First-principles data

DFT (PBE) gives Cs2CuBiBr6 (P4/mmm) (on the lattice of Cs2CuBiI6) (remark: doubtful) an electronic DOS in a window of about ±0.2 eV centered on the Fermi energy of 0.199 states/eV per atom. DFT (PBEsol) gives Lu2GaAlO6 (Cm) a first-shell ⟨d⟩ at the Lu site of 2.152 angstrom. DFT (PBE) gives AuInSTe (R3m) a mean atomic volume of 29.6 Å³/atom. r2SCAN+D3(BJ) predicts that InGa3Se2S2 (P3m1) (at 6 GPa) has an orientationally averaged electronic relative permittivity εr,∞ of 7.527 and a mean long-wavelength refractive index of 2.744. DFT (r2SCAN) gives Ba2YCu3O8 (P4/mmm) (-2% biaxial strain in the (001) plane) a lattice parameter along the a axis of 3.803 angstrom, a length of lattice vector c of 11.60 angstrom, a theoretical density of 6.754 g/cc, an average nearest-neighbor distance of 2.073 angstrom, a shortest O nearest-neighbour distance of 1.902 angstrom and a longest O–neighbour distance in the first coordination sphere of 2.040 angstrom. DFT (PBEsol) predicts that YAl2Ge2 (P-3m1) has a product of resistivity and electron mean free path along the c direction of 90.36 10⁻¹⁶ Ω m². PET-OMat-S (machine-learned potential) predicts that RuGe (P63/mmc) (started as NiAs type) has a structural energy difference relative to the P213 form of 142.2 meV per atom. rev-vdW-DF2 gives MgGeO2 (P4mm) a mean atomic volume of 15.5 Å³/atom.